Computed values

amorphous gallium-zinc oxide (1:5 Ga:Zn), pristine, quenched model 5 | r2SCAN ΔSCF (remark: such values missed their lab check; a learned potential made the glass) | change in the mean binding-energy difference O 1s less Ga 2p (relative to crystalline β-Ga2O3) -0.14 eV | change in the mean binding-energy difference O 1s less Zn 2p (relative to crystalline ZnO) -0.25 eV